First-principles data

When the (010) surface of Na6ZnGe2 (space group C2/m) (7.8 Å film) is calculated with PBEsol+D3(BJ), the N(E) within ~0.2 eV of EF is 0.366 states/eV per atom.
We ran DFT (LDA) on the (11-20) surface of InGaAlSb3 (space group P3m1) (9.0 Å film) and found that its CBM depth below vacuum is 4.00 eV.
We ran DFT-PBE on a (111) surface slab of MnPt3 (t ≈ 9 Å, outermost Mn atoms replaced with Nb) and found that its net spin moment is 0.56 μ_B/atom.
We ran optB88-vdW on Pd6GeSi2 (10-10) (space group P-62m) (film 22.7 angstroms in thickness) (remark: doubtful: it includes the strain energy of another functional's geometry) and found that its surface formation energy is 1.60 J/m^2.